Computed values

TlYS2 [R-3m, rhombohedral], carriers: both by PBEsol, with HSE06's band energies → electrons' density-of-states mass on HSE06's bands 2.14 mₑ, hole mobility from full matrix elements, along the best axis 120 cm²/(V s), hole mobility in the basal plane, where the crystal is tetragonal, trigonal or hexagonal 70 cm²/(V s), hole mobility along c, where the crystal is tetragonal, trigonal or hexagonal 120 cm²/(V s), weighted hole mobility, the mobility times the density-of-states mass to the power 3/2 20 cm²/(V s), momentum relaxation time of holes 17 fs